DFT results

According to ωB97X-D3(BJ), gaseous In(O)Me (name: methyloxoindium) has a q_Hirshfeld(In) of 0.67 e, a q_Hirshfeld(O) of -0.57 e and a methyl ligand Hirshfeld charge q(Me) of -0.09 e.
According to PBE0-D3(BJ)/SMD//B3LYP-D4, HF + Ge(GeH3)3(SiH2OH) → SiH2F(OH) + GeH(GeH3)3 (in water) (un-ionized molecules at 1 M in pure water, without explicit solvation) (remark: checked against only a few measurements; the continuum hydrates HF too weakly) has a free energy of reaction ΔGr (T = 25 °C) of -102.9 kJ/mol.
At the r²SCAN ΔSCF on r²SCAN+rVV10 geometries level, a surface Si atom (bonded to 3 N, and to F of the adsorbate; 1.4 Å below the adsorbate-free surface's top heavy atom) beside reacted XeF2 (split into Xe (with no bond to the surface), F (with no bond to the surface) and F (on Si)) on (0001) surface of β-Si3N4 with NH2 and NH coverages of 6.0 and 6.0 nm⁻² (areal coverage of 0.67 per square nanometer) (remark: its lab check passed, but had no case like this; other products may be lower) shows an EB(Si 2p3/2) (adsorbate-free surface E_vac = 0, calibrated to one experimental line) of 105.58 eV, a Si 2p3/2 relative binding energy (substrate line set to zero) of 0.91 eV, a Si 2p3/2 CLS in the initial-state approximation, relative to the substrate peak of 0.63 eV and a Si 2p3/2 core-level shift from the substrate line (final-state part only) of 0.28 eV.
At the PBEsol on r²SCAN+rVV10 geometries level, a free-standing HfO2 slab (parent phase: monoclinic P21/c, orientation: (001), cation layers: 6) (2×1 cell, bare, doped with 2 La for Hf and 1 O vacancy per 53 Å² cell, dopants in the middle layers) (remark: not checked against measurements; the doped film is only metastable) shows a solution energy (hexagonal La2O3 consumed, monoclinic HfO2 formed) of 0.952 eV per La and an absolute change on doping in the vacuum-level difference between the two faces of 0.54 eV.
According to r²SCAN+rVV10, the band of the C-C stretch of CH bonded to two C and Hf (2 modes per cell) at the reacting site after the step Si-H* + HfCp(NMe2)3 → Si-Hf(C5H5)(NMe2)2* + HNMe2 on H-terminated Si(100)-(2×1) (one H per dimer atom) (1.2 nm² surface cell) (remark: the product may have lower forms) has a lowest harmonic frequency in the band of 1386 cm^-1 and an ω_harm (highest mode of the band) of 1396 cm^-1.
According to r²SCAN+rVV10, the reaction Al(CH3)3(g) → Al(CH3)2* + CH3* (dissociative adsorption) at two neighbouring atoms of a step's edge (bare C and bare C) on otherwise H-covered 4H-SiC(0001) with bilayer steps (2.62 nm² cell) (remark: its electronic state is in doubt) has a ZPE(TS) − ZPE(adsorbed state) of -0.03 eV and a ZPE correction to the transition state energy, referenced to the separated reactants of -0.02 eV.
At the r²SCAN with semicore states level, an O atom (bonded to 2 In and 1 Ga at 1.89 to 2.24 Å) in amorphous oxide with a metal composition of In:Ga:Zn = 3:1:1 (undefected host, quenched structure no. 1) (remark: such values missed their lab check; a learned potential made the glass) shows a nuclear quadrupole coupling constant C_Q of ¹⁷O of 3.92 MHz.
At the PBE0-D3(BJ)//ωB97X-D3(BJ) level, the gas-phase electron-impact dissociative ionization e + TeO2(OH) → TeO2⁺ + OH + 2e (remark: not checked against measurements) shows a thermochemical threshold Eth(0 K) of 12.32 eV.
According to r²SCAN+rVV10, (Sr, Zr)-codoped w-GaN with Sr on 12.5% and Zr on 12.5% of cation sites (cell and ions relaxed to zero stress, single Ga36Sr6Zr6N48 SQS cell) has an effective coordination number of nitrogen of 3.5 and an average bond length lav of N of 1.981 angstrom.
At the r²SCAN+rVV10 level, a surface O atom (bonded to 3 Hf, and to Hf of the adsorbate; 0.5 Å below the adsorbate-free surface's top heavy atom; one of 2 alike) beside the adsorbed product of the step Hf(NMe2)4 → Hf(NMe2)3* + NMe2* on bare monoclinic HfO2(-111) (coverage 0.76 per nm²) (remark: the product may have lower forms) shows a shortest O-Hf bond distance of 2.22 angstrom, a maximum O–Hf bond length of 2.36 angstrom and a substrate–adsorbate bond distance d(O–Hf) of 2.28 angstrom.
At the scalar-relativistic Hartree-Fock level, an isolated pair of neutral Cl and Sn atoms (lowest electronic state found, spin-unrestricted) (remark: unlike r2SCAN's) shows a number of spin-up minus spin-down electrons with the atoms 0.4 Å apart of 3.
At the rev-vdW-DF2 level, CCHCH2CCCH2CH2CO adsorbed on Ru(0001) (remark: this method missed its lab check) shows a formation energy relative to CH4(g), H2O(g) and H2(g) of 6.47 eV.
According to HSE06 on r²SCAN+rVV10 geometries, aluminum-doped HfO2 in the polar Pca2_1 phase, Al on 6.25% of cation sites with compensating V_O on 1.56% of O sites (ε = +2% (biaxial), (111) film, Hf30Al2O63 SQS supercell, uniform P reversal, spacer and polar layers trading places) (remark: another path to the same state is lower) has a calculated band gap Eg (at the transition state) of 5.36 eV.
At the ωB97M-V/SMD//B3LYP-D4 with 12 explicit outer waters level, the aqueous species Bi(C3H4N2)(H2O)7³⁺ (dodecahedral, singlet, ligand bound by 1 ring N, protonated at ring N; ligand, in any protonation state: imidazole) shows a total IAO charge on the outer water molecules of 0.66 e.
According to PBEsol, wurtzite Al0.67Sc0.33N with Y on 2.08% of the cation sites (stress-free, one quasi-random Al31Sc16YN48 cell, uniform polarization reversal through the layered hexagonal structure) has a c-axis spontaneous polarization, half the polarization change on switching of 106.5 μC cm⁻².
At the HSE06 level, the O_i-O_i associate in low quartz (SiO2) (charge +1, spin 1/2, about C2 symmetry, nucleus: Si with 4 O at 1.60 to 1.64 Å, 2.75 Å from the atom with the most spin, mean of 2 alike) (remark: the isotropic part lacks core polarization) shows an isotropic ²⁹Si hyperfine parameter A_iso of -0.47 MHz and a ²⁹Si dipolar hyperfine coupling T (A∥ = a_iso + 2T) of -0.53 MHz.
At the dielectric-dependent r²SCAN hybrid on r²SCAN geometries level, As substituting for P at the Ga core of the Lomer edge dislocation in GaP in #216 (Burgers vector 1/2⟨110⟩, line along ⟨110⟩, glide plane (001), core structure: 5/7 ring, one defect per 15.4 Å of line) (remark: the same calculation in r2SCAN missed its lab check in Si; the crystal between the cell's cores is strongly sheared) shows a binding energy to the dislocation in charge state 0 (positive = attractive) of 0.40 eV.
At the PBEsol level, erbium-doped HfO2 in the polar Pca2_1 phase, Er on 12.5% of cation sites with compensating V_O on 3.12% of O sites (σ = 0, Hf28Er4O62 SQS (one configuration), homogeneous P reversal through P4_2/nmc) (remark: the same calculation in r2SCAN+rVV10 missed its lab check; real films switch at far lower fields) shows an intrinsic coercive field from the maximum slope of the switching path, forward of 9.1 MV/cm and an intrinsic coercive field from the maximum slope of the switching path, backward of 3.0 MV/cm.
According to PBEsol + harmonic transition-state theory on rescaled r²SCAN geometries and vibrations, B migration by the interstitial mechanism in RuAl in Pm-3m (under 1 bar each of B2H6 and H2, as if the solution stayed dilute and no compound formed) (remark: not checked against measurements; beyond the dilute limit, so only a formal value) has a log₁₀ of the permeability Φ (atoms m⁻¹ s⁻¹) at 400 °C of 12.2 and a log₁₀ of the permeability Φ (atoms m⁻¹ s⁻¹) at 800 °C of 18.4.
According to B2GP-PLYP-D3(BJ)//ωB97X-D3(BJ), the gas-phase DI channel e⁻ + IrHCl → 2e⁻ + IrH⁺ + Cl (remark: not checked against measurements) has a thermochemical threshold Eth(0 K) of 12.15 eV.
At the r2SCAN level, a Ga atom (neighbours O at 1.82, 1.82 and 1.87 Å; nearest metal Zn at 2.71 Å; 1.87 Å from the defect) at an O vacancy (charge +1; the missing O was bonded to 2 Ga and 1 Zn; nearest metals Ga at 1.9 Å, Zn at 2.2 Å, Ga at 2.9 Å, Ga at 3.0 Å and Ga at 3.6 Å) in amorphous gallium zinc oxide with an atomic Ga:Zn ratio of 1:1 (remark: not checked against measurements; a learned potential made the glass; this method's Ga and In couplings were 30 to 70% too small in two measured radicals; the isotropic part lacks core polarization; this form is never the stable one in HSE06) shows an a_iso for ⁶⁹Ga of 739 MHz, a principal hyperfine parameter Aii(⁶⁹Ga), smallest by absolute value of 684 MHz, a principal value of A(⁶⁹Ga) with the second-largest magnitude of 687 MHz and a ⁶⁹Ga HFC tensor principal value of greatest magnitude of 845 MHz.
At the transition-state theory with Eckart tunneling on CCSD(T)//ωB97X-D3(BJ) level, MoF6 + SiH2Cl2 → MoHF5 + SiHCl2F (gas-phase ligand exchange) (remark: not checked against measurements; its basis overbinds saddles with such heavy atoms, so the barrier is probably too low) shows a log10(k∞/cm³ molecule⁻¹ s⁻¹) at 100 °C of -27.0, a log10(k∞/cm³ molecule⁻¹ s⁻¹) at 200 °C of -24.4, a log10(k∞/cm³ molecule⁻¹ s⁻¹) at 300 °C of -22.7 and a log10(k∞/cm³ molecule⁻¹ s⁻¹) at 400 °C of -21.5.
At the B2GP-PLYP-D3(BJ)//ωB97X-D3(BJ) level, the gas-phase DI channel e⁻ + PH2Cl → 2e⁻ + PHCl⁺ + H (remark: not checked against measurements) shows a thermochemical threshold Eth(0 K) of 12.23 eV.
According to harmonic transition-state theory on rev-vdW-DF2, the reaction cyclo[CH2CH2CHCHCH2CHCHCH]* → cyclo[CH2CHCHCHCH2CHCHCH]* + H* on Rh(111) (remark: this method missed its lab check on barriers) has a log10(k1/s⁻¹), forward step, T = 200 °C of 9.9, a log10(k1/s⁻¹), forward step, T = 300 °C of 10.5, a log10(k1/s⁻¹), forward step, T = 400 °C of 10.9 and a log10 of the backward rate constant in site⁻¹ s⁻¹ at 300 °C and unit coverages of 5.9.